Calculated properties

* CaPbTe2 in P4/mmm, neutral Pb vacancy, Pb-rich: r²SCAN+rVV10 formation energy 2.20 eV
* Mn2Pt5Ga in Cmmm, neutral Mn vacancy, Mn-rich: r2SCAN formation energy 2.38 eV
* ZnMnSnO4 in P4122, neutral O vacancy, O-rich: r²SCAN+U formation energy 4.39 eV
* SrFe2O(PO4)2 in Pnma, neutral O vacancy, O-rich: r²SCAN+U formation energy 2.56 eV
* B-Nb2O5 in C2/c, neutral Nb vacancy, Nb-rich: r2SCAN formation energy 13.83 eV
* barium lutetium oxide Ba₃Lu₂O₆ in I4/mmm, no. 139, neutral Va_O center, O-rich regime: r2SCAN formation energy 6.03 eV
* zinc tin niobium oxide ZnSn₃Nb₂O₉ in Cm, no. 8, neutral Va_O center, O-rich regime: r2SCAN formation energy 3.76 eV
* lanthanum palladium antimonide LaPd₄Sb₂ in P4₂/mnm, no. 136, neutral Va_Sb center, Sb-rich regime: r2SCAN formation energy 2.10 eV
* Ba3CoNb2O9 in P-3m1, neutral O vacancy, O-rich: r2SCAN formation energy 5.27 eV
* AgIn2AsSe2 in I-4m2, neutral In vacancy, In-rich: r2SCAN formation energy 3.17 eV
* BiGeTe3 in R-3, neutral Bi vacancy, Bi-rich: r²SCAN+rVV10 formation energy 2.12 eV
* lithium titanium vanadium oxide LiTi₂V₃O₈ in R3̄m, no. 166, neutral Va_O center, O-rich regime: r²SCAN+U formation energy 6.34 eV
* scandium rhodium oxide Sc₃RhO₆ in Ia3̄, no. 206, neutral Va_O center, O-rich regime: r2SCAN formation energy 4.54 eV
* inverse spinel NFO in Imma, no. 74, neutral Va_O center, O-rich regime: r²SCAN+U formation energy 4.14 eV
* cesium magnesium tin telluride Cs₂MgSnTe₄ in I4̄2m, no. 121, neutral Va_Mg center, Mg-rich regime: r²SCAN+rVV10 formation energy 3.63 eV
* sodium cobalt oxide Na₄CoO₃ in Cc, no. 9, neutral Va_O center, O-rich regime: r²SCAN+U formation energy 4.52 eV